Compound  Space group  Case  Functional  Remark  Result
Si(111), with one H on each top Si atom, then modified (added H: 5.2 per nm²)  -  recoil ejection of SiH3 from the surface, kick along the outward normal to the group SiH3 as a whole, which has 1 Si-Si bond to the surface and whose Si lies 0.55 Å below the highest atom, 1.15 nm² cell at 0 K  DFT-r2SCAN  Bader's method divides the host's own bonds unreliably  Bader charge of the kicked Si (before the kick) 1.90 e; mean Bader charge of the Si bonded to it (before the kick) -0.06 e
one Ni atom on free-standing monolayer 1T-TiS2 with two S vacancies, one in each face and as close as they can be  -  -  HSE06+rVV10 on r²SCAN+rVV10 geometries  the same calculation in r2SCAN+rVV10 missed its lab check; includes a lasting relaxation of the sheet; the empty opening is metastable  binding energy (at its deepest site, against the free atom, positive if bound) 3.98 eV; energy relative to the free atom (at the transition state for passing through) -2.53 eV; energy relative to an adatom on the pristine sheet (at its deepest site) -0.45 eV; energy relative to an adatom on the pristine sheet (at the transition state for passing through) 1.00 eV
substitutional H on an O site (H_O) in low-density amorphous InGaZnO4 (5.24 g/cm³)  -  averaged over sites, EF = CBM, ½O2 and ½H2 references  DFT-r2SCAN  a learned potential made the glass; not checked against measurements; some of its traps are shallow in r2SCAN, and may ionise in a larger cell  formation energy (charge -1) 4.53 eV
hexagonal ZrRhSn  P-62c  r2SCAN-relaxed structure  LAK + Boltzmann transport with a constant relaxation time  the same calculation in r2SCAN missed its lab check on Hall coefficients for a constant mean free path; so anisotropic that a polycrystal's value can lie far from the mean  ordinary weak-field Hall coefficient at 295 K (negative if electron-like) (field along a) -7.80 ×10⁻¹⁰ m³/C; ordinary weak-field Hall coefficient at 295 K (negative if electron-like) (field along c) -3.85 ×10⁻¹⁰ m³/C; ordinary weak-field Hall coefficient at 295 K (negative if electron-like) (averaged over directions) -6.48 ×10⁻¹⁰ m³/C
AlHCp adsorbed on Al-terminated RuAl(100)  -  -  optB88-vdW//rev-vdW-DF2  the same calculation in rev-vdW-DF2 missed its lab check  formation energy (against Al(s), CH4(g) and H2(g)) 4.90 eV
the aqueous cleavage of the Si-N bond of Si(OH)-NH at a corner of the cage Si4(NH)6, whose other corners bear H (a cluster model of silicon nitride) by F⁻  -  3 further explicit waters, etchant at 1 mol/L, associative path  PBE0-D3(BJ)/SMD//B3LYP-D4  this method missed its lab check; ωB97M-V's Si-N barriers are far below those from measured etch rates  Gibbs energy barrier at 25 °C (largest rise from the reactants or any minimum reached first) 47.6 kJ/mol; log10 of the Eyring rate per bond in s⁻¹ (25 °C, 1 mol/L of etchant) 4.4
sapphire (aluminum(III) oxide)  -  Sb incorporated on the Al sublattice (SbAl)  DFT-r2SCAN  -  distance from the Sb atom to its nearest neighbour, O (charge +2) 1.92 Å; displacement of the Sb atom from the lattice site (charge +2) 0.01 Å; distance from the Sb atom to its nearest neighbour, O (charge -1) 2.07 Å; displacement of the Sb atom from the lattice site (charge -1) 0.61 Å; distance from the Sb atom to its nearest neighbour, O (charge -2) 2.08 Å; displacement of the Sb atom from the lattice site (charge -2) 0.77 Å
cubic rhodium monosilicide  P213  paired Rh and Si vacancies  RPBE  the same calculation in r2SCAN missed its lab check on diffusion in compounds; a lower path may exist  migration barrier 1.18 eV; activation energy of diffusion, formation plus migration (stoichiometric crystal at 300 °C) 3.06 eV; migration barrier counted from the lowest metastable state on its path 1.16 eV